Calculated properties

Calculations on gaseous PMe2(NiPr2) (name: (diisopropylamino)dimethylphosphine) with ωB97X-D3(BJ) yield a P(center)–C(ligand) distance of 1.840 Å, a R_P–N of 1.691 Å, a θ(C–P–C) of 99 deg and an angle subtended at P by C and N of 104 deg. With ωB97X-D3(BJ), we obtain for gaseous PMe2(SiMe3) (name: dimethyl(trimethylsilyl)phosphine) a P(center)–C(ligand) distance of 1.850 Å, a R_P–Si of 2.242 Å, a θ(C–P–C) of 100 deg and an angle subtended at P by C and Si of 100 deg.